Compound  Symmetry  Method  Remark  Result
W2MoSe4S2  P3m1  r2SCAN+D4  or more  electron effective mass in the heaviest direction 50 m_0; hole effective mass in the heaviest direction 50 m_0
zinc scandium gallium oxide ZnScGaO4  R3m  HSE06  -  calculated energy gap 4.2 eV
CdSiN2  I-42d  HSE06  -  atomic volume 12 Å³ per atom
tantalum copper germanide Ta6CuGe  Pm-3  r2SCAN  -  density ρ 15.07 g cm⁻³; signed distance to the hull of all other phases (positive above) 183 meV atom⁻¹; cohesion energy 6.95 eV atom⁻¹; N(EF) 1.12 per eV per atom
KNaB2O4  R32  r2SCAN  -  calculated energy gap 4.7 eV
sodium indium telluride NaInTe2  I4/mcm  derived from G₀W₀@r2SCAN  -  calculated G₀W₀ quasiparticle band gap 1.68 eV
AgOCN  P21/m  r2SCAN+rVV10  -  net spin moment 0.0 μB/atom
TlSbS2  R-3m  r2SCAN+rVV10  -  electron DOS mass 0.40 m_0; electron effective mass in the lightest direction 0.17 m_0; electron effective mass in the heaviest direction 0.19 m_0; interband spacing to the next-higher band at the electron band edge 1.29 eV; m*_DOS,h 0.19 m_0; lowest hole effective mass in any crystal direction 0.17 m_0